formula & space group & theory & remark & result \\
\hline
(105) In$_{7}$Pt$_{2}$Zr surface & I4/mmm & DFT (r2SCAN) & - & work function φ 4.15 eV \\
(110) Zn$_{7}$MgCu$_{16}$Ge$_{8}$S$_{32}$ surface & P-42m & DFT (r2SCAN) & may be polar & surface energy per unit area 0.58 J/m2 \\
CdGaPS & Pca21 & DFT (r2SCAN) & - & theoretical bandgap energy 1.86 eV \\
CePd2Sn3 & Pbcm & DFT (r2SCAN) & - & density 8.65 g/cc; formation energy ΔE$_{cp}$ relative to the most competing phases -1 meV per atom; atomization energy per atom 4.35 eV/atom; DOS at the Fermi level 0.41 per eV per atom \\